Relaxed structures from a DFT study of Al(CH3)2 adsorbed on Al-terminated Al3Ti(110) precovered with 17.9 Ti per nm²

They can include metastable forms and reference structures, such as a clean host or a free molecule. Learned potentials proposed many of the starting structures, and made any amorphous part.

A slab (Al67C2H6Ti43), relaxed in rev-vdW-DF2 with the first 48 atoms held:
118
Lattice="10.842 0 0 -2.7105 12.9145 0 0 0 27.5" pbc="T T F"
Al 1.355 2.152 6
Al 4.066 2.152 6
Al 6.776 2.152 6
Al 9.487 2.152 6
Al -1.355 6.457 6
Al 1.355 6.457 6
Al 4.066 6.457 6
Al 6.776 6.457 6
Al -1.355 10.762 6
Al 1.355 10.762 6
Al 4.066 10.762 6
Al 6.776 10.762 6
Al 0 0 7.355
Ti 2.711 0 7.355
Al 5.421 0 7.355
Ti 8.132 0 7.355
Ti 0 4.305 7.355
Al 2.71 4.305 7.355
Ti 5.421 4.305 7.355
Al 8.132 4.305 7.355
Al 0 8.61 7.355
Ti 2.711 8.61 7.355
Al 5.421 8.61 7.355
Ti 8.131 8.61 7.355
Al 1.355 2.152 8.71
Al 4.066 2.152 8.71
Al 6.776 2.152 8.71
Al 9.487 2.152 8.71
Al -1.355 6.457 8.71
Al 1.355 6.457 8.71
Al 4.066 6.457 8.71
Al 6.776 6.457 8.71
Al -1.355 10.762 8.71
Al 1.355 10.762 8.71
Al 4.066 10.762 8.71
Al 6.776 10.762 8.71
Ti 0 0 10.066
Al 2.711 0 10.066
Ti 5.421 0 10.066
Al 8.132 0 10.066
Al 0 4.305 10.066
Ti 2.71 4.305 10.066
Al 5.421 4.305 10.066
Ti 8.132 4.305 10.066
Ti 0 8.61 10.066
Al 2.711 8.61 10.066
Ti 5.421 8.61 10.066
Al 8.131 8.61 10.066
Al 1.357 2.145 11.408
Al 4.069 2.144 11.408
Al 6.784 2.154 11.394
Al 9.491 2.156 11.414
Al 1.353 6.45 11.43
Al -1.356 6.459 11.421
Al 4.053 6.462 11.416
Al 6.772 6.466 11.419
Al -1.355 10.769 11.426
Al 6.763 10.757 11.447
Al 4.064 10.745 11.501
Al 1.367 10.766 11.476
Ti 8.143 0.018 12.727
Al 2.704 4.291 12.726
Ti 5.42 4.306 12.702
Al 8.134 4.334 12.749
Al -0.008 8.615 12.706
Ti 2.723 0.025 12.767
Ti -0.01 4.297 12.752
Ti 2.682 8.582 12.837
Al 5.392 8.595 12.809
Ti 8.124 8.607 12.755
Al 2.738 12.888 12.806
Al 8.131 12.913 12.775
Al 1.355 2.158 14.143
Al 4.077 2.218 14.131
Al 6.802 2.235 14.094
Al 4.055 6.378 14.148
Al 9.531 2.174 14.167
Al 1.315 6.359 14.212
Al 6.821 6.44 14.159
Al 9.472 6.475 14.199
Al 6.698 10.728 14.185
Al -1.36 10.778 14.165
Al 1.366 10.837 14.308
Al 4.022 10.715 15.188
Ti 0.046 8.602 15.342
Ti 2.705 4.227 15.45
Ti 8.154 0.23 15.466
Ti 5.434 0.293 15.544
Ti 5.499 4.329 15.489
Ti 8.232 4.284 15.493
Ti -2.651 12.905 15.544
Ti 2.757 0.255 15.626
Ti -0.036 4.246 15.609
Ti 5.422 8.324 15.578
Ti 8.189 8.672 15.614
Ti 2.663 8.248 15.763
Ti 1.309 2.243 16.909
Ti 6.897 2.376 16.888
Ti 6.947 6.362 16.909
Ti -0.907 10.617 16.867
Ti 6.439 10.766 16.89
Ti 9.517 1.836 17.032
Ti 4.118 2.317 16.953
Ti 4.056 6.185 16.953
Ti -1.091 6.723 16.96
Ti 1.368 5.908 17.129
Ti 1.821 10.912 17.075
Ti 4.061 9.451 17.643
Ti 4.2 12.178 17.559
Al 0.919 8.555 17.834
C 0.365 10.433 18.919
H -0.658 10.899 18.992
H -0.882 6.612 19.149
C 0.198 6.914 19.067
H 1.086 11.256 19.155
H 0.79 5.997 19.314
H 0.403 9.816 19.836
H 0.334 7.528 19.977

A slab (Al67C2H6Ti43), relaxed in rev-vdW-DF2 with the first 48 atoms held:
118
Lattice="10.842 0 0 -2.7105 12.9145 0 0 0 27.5" pbc="T T F"
Al 1.355 2.152 6
Al 4.066 2.152 6
Al 6.776 2.152 6
Al 9.487 2.152 6
Al -1.355 6.457 6
Al 1.355 6.457 6
Al 4.066 6.457 6
Al 6.776 6.457 6
Al -1.355 10.762 6
Al 1.355 10.762 6
Al 4.066 10.762 6
Al 6.776 10.762 6
Al 0 0 7.355
Ti 2.711 0 7.355
Al 5.421 0 7.355
Ti 8.132 0 7.355
Ti 0 4.305 7.355
Al 2.71 4.305 7.355
Ti 5.421 4.305 7.355
Al 8.132 4.305 7.355
Al 0 8.61 7.355
Ti 2.711 8.61 7.355
Al 5.421 8.61 7.355
Ti 8.131 8.61 7.355
Al 1.355 2.152 8.71
Al 4.066 2.152 8.71
Al 6.776 2.152 8.71
Al 9.487 2.152 8.71
Al -1.355 6.457 8.71
Al 1.355 6.457 8.71
Al 4.066 6.457 8.71
Al 6.776 6.457 8.71
Al -1.355 10.762 8.71
Al 1.355 10.762 8.71
Al 4.066 10.762 8.71
Al 6.776 10.762 8.71
Ti 0 0 10.066
Al 2.711 0 10.066
Ti 5.421 0 10.066
Al 8.132 0 10.066
Al 0 4.305 10.066
Ti 2.71 4.305 10.066
Al 5.421 4.305 10.066
Ti 8.132 4.305 10.066
Ti 0 8.61 10.066
Al 2.711 8.61 10.066
Ti 5.421 8.61 10.066
Al 8.131 8.61 10.066
Al 1.357 2.149 11.433
Al 4.068 2.151 11.421
Al 6.78 2.155 11.425
Al 9.49 2.16 11.442
Al 4.066 6.442 11.433
Al -1.355 6.462 11.416
Al 1.358 6.457 11.417
Al 6.776 6.451 11.436
Al -1.354 10.763 11.431
Al 1.356 10.769 11.434
Al 4.064 10.769 11.409
Al 6.775 10.755 11.426
Ti 2.723 8.613 12.726
Ti 8.127 8.61 12.737
Ti 5.435 12.912 12.735
Al 5.427 0.018 12.758
Ti 0.006 4.319 12.759
Al 2.715 4.294 12.765
Ti 5.431 4.292 12.769
Al 8.141 4.309 12.771
Al 0.007 8.628 12.768
Al 5.416 8.588 12.752
Al -2.709 12.913 12.769
Ti 0.005 12.913 12.759
Al 4.047 10.788 14.146
Al 4.06 2.143 14.165
Al 6.803 2.144 14.191
Al 1.336 2.159 14.204
Al 4.073 6.385 14.234
Al 1.377 6.47 14.154
Al 6.753 6.459 14.226
Al 9.465 6.492 14.151
Al 6.787 10.713 14.21
Al -1.353 10.75 14.194
Al 1.329 10.794 14.23
Al 9.511 2.205 14.265
Ti 5.405 0.061 15.509
Ti 2.699 4.254 15.511
Ti 8.116 4.361 15.513
Ti -0.009 8.556 15.536
Ti 2.71 8.637 15.453
Ti 5.329 8.609 15.469
Ti 5.436 12.819 15.496
Ti 8.093 12.872 15.497
Ti 2.656 0.08 15.618
Ti 5.452 4.156 15.623
Ti 0.011 4.545 15.587
Ti 8.077 8.605 15.575
Ti 4.059 2.147 16.917
Ti 9.37 6.453 16.906
Ti 1.569 6.651 16.934
Ti -1.432 10.85 16.92
Ti 7.039 1.898 16.995
Ti 1.101 1.952 16.961
Ti 4.089 5.972 17.048
Ti 6.568 6.803 16.992
Ti 1.426 10.473 16.987
Ti 4.024 11.211 17.009
Ti 9.475 2.62 17.058
Ti 6.559 10.405 17.105
Al 9.439 0.087 17.85
Ti 3.901 8.615 17.753
C 8.429 1.859 18.989
H 7.324 2.06 19.122
H 8.935 2.812 19.279
H 7.129 10.511 19.251
C 6.872 11.595 19.373
H 8.63 1.186 19.842
H 5.991 11.608 20.035
H 7.729 11.978 19.959

A slab (Al67C2H6Ti43), relaxed in rev-vdW-DF2 with the first 48 atoms held:
118
Lattice="10.842 0 0 -2.7105 12.9145 0 0 0 27.5" pbc="T T F"
Al 1.355 2.152 6
Al 4.066 2.152 6
Al 6.776 2.152 6
Al 9.487 2.152 6
Al -1.355 6.457 6
Al 1.355 6.457 6
Al 4.066 6.457 6
Al 6.776 6.457 6
Al -1.355 10.762 6
Al 1.355 10.762 6
Al 4.066 10.762 6
Al 6.776 10.762 6
Al 0 0 7.355
Ti 2.711 0 7.355
Al 5.421 0 7.355
Ti 8.132 0 7.355
Ti 0 4.305 7.355
Al 2.71 4.305 7.355
Ti 5.421 4.305 7.355
Al 8.132 4.305 7.355
Al 0 8.61 7.355
Ti 2.711 8.61 7.355
Al 5.421 8.61 7.355
Ti 8.131 8.61 7.355
Al 1.355 2.152 8.71
Al 4.066 2.152 8.71
Al 6.776 2.152 8.71
Al 9.487 2.152 8.71
Al -1.355 6.457 8.71
Al 1.355 6.457 8.71
Al 4.066 6.457 8.71
Al 6.776 6.457 8.71
Al -1.355 10.762 8.71
Al 1.355 10.762 8.71
Al 4.066 10.762 8.71
Al 6.776 10.762 8.71
Ti 0 0 10.066
Al 2.711 0 10.066
Ti 5.421 0 10.066
Al 8.132 0 10.066
Al 0 4.305 10.066
Ti 2.71 4.305 10.066
Al 5.421 4.305 10.066
Ti 8.132 4.305 10.066
Ti 0 8.61 10.066
Al 2.711 8.61 10.066
Ti 5.421 8.61 10.066
Al 8.131 8.61 10.066
Al 4.065 2.145 11.423
Al 9.499 2.148 11.409
Al 6.784 2.15 11.389
Al -1.351 6.471 11.432
Al 1.35 6.455 11.417
Al 4.056 6.454 11.408
Al 6.773 6.469 11.417
Al -1.352 10.765 11.414
Al 1.366 10.765 11.447
Al 6.765 10.758 11.428
Al 1.356 2.147 11.46
Al 4.062 10.753 11.5
Ti 8.14 0.013 12.73
Ti 5.434 4.3 12.697
Al 8.142 4.326 12.701
Ti 8.118 8.612 12.746
Ti 2.715 0.016 12.796
Ti -0.006 4.306 12.767
Al 2.703 4.279 12.754
Al -0.003 8.621 12.752
Ti 2.699 8.59 12.785
Al 5.397 8.598 12.816
Al -2.706 12.902 12.768
Al 2.731 12.91 12.79
Al 6.759 2.206 14.091
Al 9.543 2.155 14.145
Al 4.099 6.365 14.123
Al -1.323 10.768 14.143
Al 6.688 10.752 14.14
Al 4.011 2.204 14.164
Al 1.3 6.43 14.151
Al 6.816 6.409 14.171
Al 9.465 6.52 14.241
Al 1.422 10.809 14.181
Al 1.355 2.134 14.337
Al 4.046 10.728 15.048
Ti 8.18 4.239 15.356
Ti 5.352 0.249 15.527
Ti 8.142 0.243 15.485
Ti 5.457 4.252 15.498
Ti 2.623 4.398 15.511
Ti 0.058 8.682 15.479
Ti -2.672 12.732 15.499
Ti -0.078 4.343 15.649
Ti 2.756 8.221 15.607
Ti 5.494 8.349 15.584
Ti 8.12 8.816 15.561
Ti 0.027 12.81 15.718
Ti 3.954 2.365 16.92
Ti 4.158 6.224 16.936
Ti -1.298 10.637 16.92
Ti 1.724 10.668 16.91
Ti 6.47 10.907 16.886
Ti 9.645 1.79 17.025
Ti 7.028 2.423 16.951
Ti 7.011 6.09 16.966
Ti 1.163 6.446 16.996
Ti -1.411 6.902 17.048
Ti 1.315 2.596 17.101
Ti 4.128 9.466 17.508
Ti 4.029 12.094 17.456
Al 9.146 4.31 17.809
C 8.48 2.573 18.997
C 8.388 6.022 19.013
H 7.401 2.256 19.1
H 7.292 6.247 19.14
H 9.082 1.656 19.214
H 8.924 6.981 19.23
H 8.626 3.177 19.912
H 8.606 5.424 19.917

A slab (Al67C2H6Ti43), relaxed in rev-vdW-DF2 with the first 48 atoms held:
118
Lattice="10.842 0 0 -2.7105 12.9145 0 0 0 27.5" pbc="T T F"
Al 1.355 2.152 6
Al 4.066 2.152 6
Al 6.776 2.152 6
Al 9.487 2.152 6
Al -1.355 6.457 6
Al 1.355 6.457 6
Al 4.066 6.457 6
Al 6.776 6.457 6
Al -1.355 10.762 6
Al 1.355 10.762 6
Al 4.066 10.762 6
Al 6.776 10.762 6
Al 0 0 7.355
Ti 2.711 0 7.355
Al 5.421 0 7.355
Ti 8.132 0 7.355
Ti 0 4.305 7.355
Al 2.71 4.305 7.355
Ti 5.421 4.305 7.355
Al 8.132 4.305 7.355
Al 0 8.61 7.355
Ti 2.711 8.61 7.355
Al 5.421 8.61 7.355
Ti 8.131 8.61 7.355
Al 1.355 2.152 8.71
Al 4.066 2.152 8.71
Al 6.776 2.152 8.71
Al 9.487 2.152 8.71
Al -1.355 6.457 8.71
Al 1.355 6.457 8.71
Al 4.066 6.457 8.71
Al 6.776 6.457 8.71
Al -1.355 10.762 8.71
Al 1.355 10.762 8.71
Al 4.066 10.762 8.71
Al 6.776 10.762 8.71
Ti 0 0 10.066
Al 2.711 0 10.066
Ti 5.421 0 10.066
Al 8.132 0 10.066
Al 0 4.305 10.066
Ti 2.71 4.305 10.066
Al 5.421 4.305 10.066
Ti 8.132 4.305 10.066
Ti 0 8.61 10.066
Al 2.711 8.61 10.066
Ti 5.421 8.61 10.066
Al 8.131 8.61 10.066
Al 1.357 2.148 11.449
Al 4.066 2.144 11.421
Al 9.496 2.149 11.406
Al 6.782 2.152 11.38
Al -1.356 6.475 11.43
Al 1.349 6.465 11.406
Al 4.056 6.455 11.411
Al 6.772 6.463 11.434
Al -1.353 10.765 11.42
Al 1.365 10.765 11.444
Al 6.766 10.755 11.431
Al 4.064 10.746 11.498
Ti 8.144 0.011 12.707
Ti -0.013 4.312 12.731
Al 2.698 4.281 12.748
Ti 5.425 4.292 12.701
Al 8.139 4.322 12.731
Ti 2.715 0.015 12.793
Al -0.009 8.638 12.754
Ti 2.695 8.593 12.797
Al 5.395 8.59 12.822
Ti 8.112 8.609 12.767
Al -2.708 12.903 12.768
Al 2.731 12.899 12.786
Al 6.757 2.192 14.064
Al 4.108 6.362 14.13
Al 1.311 6.455 14.123
Al 9.548 2.126 14.154
Al 4.007 2.199 14.165
Al 6.811 6.38 14.223
Al 9.451 6.529 14.23
Al -1.35 10.774 14.159
Al 1.4 10.806 14.174
Al 6.679 10.75 14.152
Al 1.374 2.133 14.306
Al 4.019 10.695 15.053
Ti 8.077 0.203 15.419
Ti 8.199 4.158 15.433
Ti 5.324 0.242 15.517
Ti 5.455 4.198 15.507
Ti -0.051 4.394 15.476
Ti 2.638 4.406 15.497
Ti 0.041 8.697 15.486
Ti 8.142 12.803 15.51
Ti 2.756 8.197 15.641
Ti 5.504 8.354 15.592
Ti 8.113 8.807 15.609
Ti 0.011 12.804 15.703
Ti 6.902 2.325 16.916
Ti 3.896 2.356 16.94
Ti 4.2 6.208 16.935
Ti 1.71 10.641 16.907
Ti -1.339 10.667 16.934
Ti 6.445 10.948 16.883
Ti 7.056 6.005 17.022
Ti 1.146 6.32 16.967
Ti 9.524 1.691 17.079
Ti 1.12 2.595 17.069
Ti -1.388 6.84 17.051
Ti 4.129 9.466 17.52
Ti 4.008 12.106 17.452
Al 9.459 4.272 17.78
C 8.55 5.908 19.024
C -0.457 2.731 19.066
H 0.66 2.665 19.211
H 7.438 6.021 19.177
H 9.979 1.72 19.316
H 8.998 6.9 19.284
H 8.817 5.284 19.898
H 10.099 3.328 19.954

A slab (Al67C2H6Ti43), relaxed in rev-vdW-DF2 with the first 48 atoms held:
118
Lattice="10.842 0 0 -2.7105 12.9145 0 0 0 27.5" pbc="T T F"
Al 1.355 2.152 6
Al 4.066 2.152 6
Al 6.776 2.152 6
Al 9.487 2.152 6
Al -1.355 6.457 6
Al 1.355 6.457 6
Al 4.066 6.457 6
Al 6.776 6.457 6
Al -1.355 10.762 6
Al 1.355 10.762 6
Al 4.066 10.762 6
Al 6.776 10.762 6
Al 0 0 7.355
Ti 2.711 0 7.355
Al 5.421 0 7.355
Ti 8.132 0 7.355
Ti 0 4.305 7.355
Al 2.71 4.305 7.355
Ti 5.421 4.305 7.355
Al 8.132 4.305 7.355
Al 0 8.61 7.355
Ti 2.711 8.61 7.355
Al 5.421 8.61 7.355
Ti 8.131 8.61 7.355
Al 1.355 2.152 8.71
Al 4.066 2.152 8.71
Al 6.776 2.152 8.71
Al 9.487 2.152 8.71
Al -1.355 6.457 8.71
Al 1.355 6.457 8.71
Al 4.066 6.457 8.71
Al 6.776 6.457 8.71
Al -1.355 10.762 8.71
Al 1.355 10.762 8.71
Al 4.066 10.762 8.71
Al 6.776 10.762 8.71
Ti 0 0 10.066
Al 2.711 0 10.066
Ti 5.421 0 10.066
Al 8.132 0 10.066
Al 0 4.305 10.066
Ti 2.71 4.305 10.066
Al 5.421 4.305 10.066
Ti 8.132 4.305 10.066
Ti 0 8.61 10.066
Al 2.711 8.61 10.066
Ti 5.421 8.61 10.066
Al 8.131 8.61 10.066
Al 4.068 2.145 11.423
Al 9.502 2.148 11.409
Al 6.787 2.15 11.389
Al -1.349 6.471 11.432
Al 1.353 6.455 11.417
Al 4.058 6.454 11.408
Al 6.776 6.469 11.417
Al -1.349 10.764 11.415
Al 1.368 10.764 11.447
Al 6.768 10.758 11.428
Al 1.359 2.147 11.46
Al 4.065 10.753 11.5
Ti 8.145 0.012 12.731
Ti 5.439 4.299 12.697
Al 8.147 4.326 12.701
Ti 8.122 8.612 12.746
Ti 2.72 0.016 12.796
Ti -0.001 4.306 12.768
Al 2.708 4.279 12.755
Al 0.001 8.621 12.752
Ti 2.703 8.589 12.786
Al 5.402 8.599 12.816
Al -2.702 12.901 12.768
Al 2.735 12.91 12.789
Al 6.765 2.205 14.092
Al 9.547 2.155 14.146
Al 4.105 6.364 14.123
Al -1.318 10.767 14.144
Al 6.693 10.75 14.141
Al 4.017 2.205 14.163
Al 1.305 6.429 14.152
Al 6.82 6.409 14.17
Al 9.47 6.52 14.241
Al 1.426 10.809 14.181
Al 1.36 2.135 14.337
Al 4.051 10.726 15.048
Ti 8.186 4.24 15.356
Ti 5.358 0.247 15.525
Ti 8.148 0.24 15.486
Ti 5.465 4.25 15.5
Ti 2.631 4.398 15.511
Ti 0.068 8.68 15.481
Ti -2.666 12.733 15.5
Ti -0.072 4.342 15.649
Ti 2.762 8.219 15.609
Ti 5.498 8.349 15.582
Ti 8.127 8.812 15.562
Ti 0.032 12.815 15.719
Ti 3.96 2.36 16.919
Ti 4.165 6.225 16.936
Ti -1.289 10.636 16.919
Ti 1.728 10.672 16.911
Ti 6.475 10.904 16.886
Ti 9.651 1.789 17.026
Ti 7.036 2.422 16.951
Ti 7.019 6.095 16.965
Ti 1.174 6.436 17
Ti -1.402 6.901 17.049
Ti 1.322 2.596 17.102
Ti 4.132 9.465 17.51
Ti 4.035 12.093 17.455
Al 9.152 4.309 17.81
C 8.486 2.579 19.002
C 8.393 6.026 19.012
H 7.406 2.265 19.105
H 7.297 6.247 19.141
H 9.087 1.662 19.222
H 8.925 6.987 19.232
H 8.632 3.186 19.915
H 8.614 5.427 19.915

A slab (Al66Ti43), relaxed in rev-vdW-DF2 with the first 48 atoms held:
109
Lattice="10.842 0 0 -2.7105 12.9145 0 0 0 27.5" pbc="T T F"
Al 1.355 2.152 6
Al 4.066 2.152 6
Al 6.776 2.152 6
Al 9.487 2.152 6
Al -1.355 6.457 6
Al 1.355 6.457 6
Al 4.066 6.457 6
Al 6.776 6.457 6
Al -1.355 10.762 6
Al 1.355 10.762 6
Al 4.066 10.762 6
Al 6.776 10.762 6
Al 0 0 7.355
Ti 2.711 0 7.355
Al 5.421 0 7.355
Ti 8.132 0 7.355
Ti 0 4.305 7.355
Al 2.71 4.305 7.355
Ti 5.421 4.305 7.355
Al 8.132 4.305 7.355
Al 0 8.61 7.355
Ti 2.711 8.61 7.355
Al 5.421 8.61 7.355
Ti 8.131 8.61 7.355
Al 1.355 2.152 8.71
Al 4.066 2.152 8.71
Al 6.776 2.152 8.71
Al 9.487 2.152 8.71
Al -1.355 6.457 8.71
Al 1.355 6.457 8.71
Al 4.066 6.457 8.71
Al 6.776 6.457 8.71
Al -1.355 10.762 8.71
Al 1.355 10.762 8.71
Al 4.066 10.762 8.71
Al 6.776 10.762 8.71
Ti 0 0 10.066
Al 2.711 0 10.066
Ti 5.421 0 10.066
Al 8.132 0 10.066
Al 0 4.305 10.066
Ti 2.71 4.305 10.066
Al 5.421 4.305 10.066
Ti 8.132 4.305 10.066
Ti 0 8.61 10.066
Al 2.711 8.61 10.066
Ti 5.421 8.61 10.066
Al 8.131 8.61 10.066
Al 1.356 2.148 11.442
Al 4.065 2.152 11.412
Al 6.78 2.155 11.412
Al 9.492 2.155 11.443
Al 4.065 6.448 11.425
Al -1.354 6.456 11.425
Al 1.356 6.455 11.422
Al 6.778 6.454 11.442
Al -1.355 10.761 11.425
Al 1.357 10.765 11.434
Al 4.065 10.772 11.427
Al 6.777 10.762 11.425
Ti 8.14 0.005 12.749
Ti 5.427 4.3 12.746
Ti 2.723 8.617 12.732
Ti 8.128 8.608 12.736
Al 0.006 0 12.782
Al 5.423 0.012 12.756
Ti 0.01 4.305 12.782
Al 2.713 4.3 12.754
Al 8.14 4.305 12.772
Al 0.006 8.614 12.763
Al 5.419 8.6 12.752
Ti 0.005 12.907 12.757
Al 6.803 2.149 14.141
Al 4.047 2.151 14.14
Al 1.344 2.144 14.241
Al 9.518 2.171 14.242
Al 4.085 6.4 14.203
Al 1.368 6.462 14.17
Al 6.777 6.453 14.249
Al 9.475 6.473 14.174
Al -1.352 10.744 14.176
Al 1.351 10.78 14.232
Al 4.066 10.83 14.207
Al 6.764 10.758 14.183
Ti 5.401 0.116 15.502
Ti 2.678 4.309 15.486
Ti 8.147 4.276 15.524
Ti 0.006 8.565 15.524
Ti 2.742 8.607 15.467
Ti 5.354 8.617 15.462
Ti 8.112 12.815 15.538
Ti 2.681 0.009 15.604
Ti 8.156 0.027 15.578
Ti 5.425 4.151 15.57
Ti 8.079 8.666 15.569
Ti 0.007 4.479 15.656
Ti 6.862 2.093 16.89
Ti 3.927 2.238 16.877
Ti 9.357 6.48 16.912
Ti -1.311 10.728 16.917
Ti 1.21 1.847 16.987
Ti 9.548 2.439 17.006
Ti 4.098 5.986 17.033
Ti 1.565 6.692 16.963
Ti 6.586 6.818 17.003
Ti 1.481 10.428 16.996
Ti 6.529 10.513 16.968
Ti 3.985 11.249 17.036
Ti 3.989 8.624 17.773
